Computed values

Calculations on interstitial O in wurtzite AlN in P63mc (neutral, 1e20 defects/cm³) with HSE06 (partly with r2SCAN force constants) + T-matrix and Boltzmann transport (remark: the same calculation in r2SCAN missed its lab check) yield a mean phonon scattering rate at 2 THz due solely to defect-induced IFC changes of 0.43 ns⁻¹, a mean phonon scattering rate at 3 THz due solely to defect-induced IFC changes of 2.4 ns⁻¹, a mean phonon scattering rate at 4 THz due solely to defect-induced IFC changes of 8.6 ns⁻¹, a mean phonon scattering rate at 6 THz due solely to defect-induced IFC changes of 76 ns⁻¹, a mean phonon scattering rate at 8 THz due solely to defect-induced IFC changes of 80 ns⁻¹ and a mean phonon scattering rate at 12 THz due solely to defect-induced IFC changes of 48 ns⁻¹.
With HSE06 (partly with r2SCAN force constants) + T-matrix and Boltzmann transport, we obtain for C on In's site in zinc-blende InAs in F-43m (charge +1, no free-carrier scattering, 1e20 defects/cm³) (remark: the same calculation in r2SCAN missed its lab check on dopants that give free carriers; the defect's scattering is probably a little low; from a small supercell, whose images affect the defect strongly) a mean phonon scattering rate at 0.5 THz due solely to defect-induced IFC changes of 0.042 ns⁻¹, a mean phonon scattering rate at 1 THz due solely to defect-induced IFC changes of 1.8 ns⁻¹, a mean phonon scattering rate at 1.5 THz due solely to defect-induced IFC changes of 29 ns⁻¹ and a mean phonon scattering rate at 2 THz due solely to defect-induced IFC changes of 70 ns⁻¹.
With r2SCAN + T-matrix and Boltzmann transport, we obtain for Pt(Ga) in gallium arsenide (defect charge -1, concentration 1e20 cm⁻³, carrier-phonon scattering not included) (remark: this method missed its lab check on dopants that give free carriers; the defect's scattering is probably a little low; rough, as its electronic state depends on the k-points; sensitive to a small gap between the defect's levels) a mean phonon scattering rate at 0.5 THz due solely to defect-induced IFC changes of 0.090 ns⁻¹, a mean phonon scattering rate at 1 THz due solely to defect-induced IFC changes of 2.3 ns⁻¹, a mean phonon scattering rate at 1.5 THz due solely to defect-induced IFC changes of 38 ns⁻¹, a mean phonon scattering rate at 2 THz due solely to defect-induced IFC changes of 84 ns⁻¹, a mean phonon scattering rate at 3 THz due solely to defect-induced IFC changes of 55 ns⁻¹ and a mean phonon scattering rate at 4 THz due solely to defect-induced IFC changes of 11 ns⁻¹.
With PBEsol (partly with r2SCAN force constants) + T-matrix and Boltzmann transport, we obtain for Er on C's site in 3C-SiC in F-43m (charge +3, Er relaxed off the site, like an interstitial beside a vacancy, no free-carrier scattering, 1e20 defects/cm³) (remark: the same calculation in r2SCAN missed its lab check on dopants that give free carriers; the defect's scattering is probably a little low; from a small supercell, whose images affect the defect strongly) a mean phonon scattering rate at 2 THz due solely to defect-induced IFC changes of 0.63 ns⁻¹, a mean phonon scattering rate at 3 THz due solely to defect-induced IFC changes of 6.9 ns⁻¹, a mean phonon scattering rate at 4 THz due solely to defect-induced IFC changes of 210 ns⁻¹, a mean phonon scattering rate at 6 THz due solely to defect-induced IFC changes of 170 ns⁻¹, a mean phonon scattering rate at 8 THz due solely to defect-induced IFC changes of 200 ns⁻¹ and a mean phonon scattering rate at 12 THz due solely to defect-induced IFC changes of 190 ns⁻¹.
With HSE06 (partly with r2SCAN force constants) + T-matrix and Boltzmann transport, we obtain for H on O's site in MgO in Fm-3m (charge +1, no free-carrier scattering, 1e20 defects/cm³) (remark: the same calculation in r2SCAN missed its lab check on dopants that give free carriers; the defect's scattering is probably a little low) a mean phonon scattering rate at 2 THz due solely to defect-induced IFC changes of 0.34 ns⁻¹, a mean phonon scattering rate at 3 THz due solely to defect-induced IFC changes of 1.7 ns⁻¹, a mean phonon scattering rate at 4 THz due solely to defect-induced IFC changes of 4.6 ns⁻¹, a mean phonon scattering rate at 6 THz due solely to defect-induced IFC changes of 55 ns⁻¹, a mean phonon scattering rate at 8 THz due solely to defect-induced IFC changes of 47 ns⁻¹ and a mean phonon scattering rate at 12 THz due solely to defect-induced IFC changes of 98 ns⁻¹.
Calculations on Ca on Zn's site in wurtzite ZnO in P63mc (neutral, 1e20 defects/cm³) with PBEsol (partly with r2SCAN force constants) + T-matrix and Boltzmann transport (remark: the same calculation in r2SCAN missed its lab check) yield a mean phonon scattering rate at 1.5 THz due solely to defect-induced IFC changes of 5.0 ns⁻¹, a mean phonon scattering rate at 2 THz due solely to defect-induced IFC changes of 33 ns⁻¹, a mean phonon scattering rate at 3 THz due solely to defect-induced IFC changes of 27 ns⁻¹ and a mean phonon scattering rate at 4 THz due solely to defect-induced IFC changes of 10 ns⁻¹.
With r2SCAN + T-matrix and Boltzmann transport, we obtain for Cu(Ge) in germanium (defect charge -3, concentration 1e20 cm⁻³, carrier-phonon scattering not included) (remark: this method missed its lab check on dopants that give free carriers; sensitive to a small gap between the defect's levels) a mean phonon scattering rate at 0.5 THz due solely to defect-induced IFC changes of 0.059 ns⁻¹, a mean phonon scattering rate at 1 THz due solely to defect-induced IFC changes of 1.1 ns⁻¹, a mean phonon scattering rate at 1.5 THz due solely to defect-induced IFC changes of 8.7 ns⁻¹, a mean phonon scattering rate at 2 THz due solely to defect-induced IFC changes of 73 ns⁻¹, a mean phonon scattering rate at 3 THz due solely to defect-induced IFC changes of 50 ns⁻¹ and a mean phonon scattering rate at 4 THz due solely to defect-induced IFC changes of 10 ns⁻¹.
With r2SCAN + T-matrix and Boltzmann transport, we obtain for S(C) in diamond (carbon) (charge state +1, 1 unpaired electron, free-carrier scattering neglected, defect concentration 1 × 10²⁰ cm⁻³) (remark: this method missed its lab check on dopants that give free carriers; leaves out scattering by the defect's spin or reorientation) a mean phonon scattering rate at 4 THz due solely to defect-induced IFC changes of 0.73 ns⁻¹, a mean phonon scattering rate at 6 THz due solely to defect-induced IFC changes of 4.3 ns⁻¹, a mean phonon scattering rate at 8 THz due solely to defect-induced IFC changes of 18 ns⁻¹, a mean phonon scattering rate at 12 THz due solely to defect-induced IFC changes of 170 ns⁻¹, a mean phonon scattering rate at 16 THz due solely to defect-induced IFC changes of 150 ns⁻¹ and a mean phonon scattering rate at 24 THz due solely to defect-induced IFC changes of 76 ns⁻¹.
Calculations on C(O) in sapphire (alumina) (charge state -1, 1 unpaired electron, free-carrier scattering neglected, defect concentration 1 × 10²⁰ cm⁻³) with HSE06 (partly with r2SCAN force constants) + T-matrix and Boltzmann transport (remark: the same calculation in r2SCAN missed its lab check on dopants that give free carriers; the defect's scattering is probably a little low; leaves out scattering by the defect's spin or reorientation) yield a mean phonon scattering rate at 2 THz due solely to defect-induced IFC changes of 0.12 ns⁻¹, a mean phonon scattering rate at 3 THz due solely to defect-induced IFC changes of 0.60 ns⁻¹, a mean phonon scattering rate at 4 THz due solely to defect-induced IFC changes of 2.1 ns⁻¹, a mean phonon scattering rate at 6 THz due solely to defect-induced IFC changes of 26 ns⁻¹, a mean phonon scattering rate at 8 THz due solely to defect-induced IFC changes of 73 ns⁻¹ and a mean phonon scattering rate at 12 THz due solely to defect-induced IFC changes of 99 ns⁻¹.
Calculations on N(O) in indium gallium zinc oxide in R3m (ordered structure, O site coordinated by 3 Ga and 1 Zn, neutral charge state, 1 unpaired electron, defect concentration 1×10²⁰ cm⁻³) with PBEsol (partly with r2SCAN force constants) + T-matrix and Boltzmann transport (remark: the same calculation in r2SCAN missed its lab check; leaves out scattering by the defect's spin or reorientation; the real, disordered material conducts heat much less well) yield a mean phonon scattering rate at 0.5 THz due solely to defect-induced IFC changes of 0.0025 ns⁻¹, a mean phonon scattering rate at 1 THz due solely to defect-induced IFC changes of 0.051 ns⁻¹, a mean phonon scattering rate at 1.5 THz due solely to defect-induced IFC changes of 0.35 ns⁻¹, a mean phonon scattering rate at 2 THz due solely to defect-induced IFC changes of 2.9 ns⁻¹, a mean phonon scattering rate at 3 THz due solely to defect-induced IFC changes of 12 ns⁻¹ and a mean phonon scattering rate at 4 THz due solely to defect-induced IFC changes of 8.6 ns⁻¹.
Calculations on N on O's site in beta-Ga2O3 in C2/m (threefold (two tetrahedral Ga neighbors) O site, charge +1, N relaxed off the site, no free-carrier scattering, 1e20 defects/cm³) with PBEsol (partly with r2SCAN force constants) + T-matrix and Boltzmann transport (remark: the same calculation in r2SCAN missed its lab check on dopants that give free carriers; the defect's scattering is probably a little low) yield a mean phonon scattering rate at 1.5 THz due solely to defect-induced IFC changes of 1.0 ns⁻¹, a mean phonon scattering rate at 2 THz due solely to defect-induced IFC changes of 5.4 ns⁻¹, a mean phonon scattering rate at 3 THz due solely to defect-induced IFC changes of 23 ns⁻¹, a mean phonon scattering rate at 4 THz due solely to defect-induced IFC changes of 68 ns⁻¹ and a mean phonon scattering rate at 6 THz due solely to defect-induced IFC changes of 87 ns⁻¹.
Calculations on S(Si) in silicon (defect charge +2, concentration 1e20 cm⁻³, carrier-phonon scattering not included) with PBEsol (partly with r2SCAN force constants) + T-matrix and Boltzmann transport (remark: the same calculation in r2SCAN missed its lab check on dopants that give free carriers; from a small supercell, whose images affect the defect strongly) yield a mean phonon scattering rate at 1 THz due solely to defect-induced IFC changes of 0.033 ns⁻¹, a mean phonon scattering rate at 1.5 THz due solely to defect-induced IFC changes of 0.18 ns⁻¹, a mean phonon scattering rate at 2 THz due solely to defect-induced IFC changes of 0.63 ns⁻¹, a mean phonon scattering rate at 3 THz due solely to defect-induced IFC changes of 9.2 ns⁻¹, a mean phonon scattering rate at 4 THz due solely to defect-induced IFC changes of 50 ns⁻¹ and a mean phonon scattering rate at 6 THz due solely to defect-induced IFC changes of 25 ns⁻¹.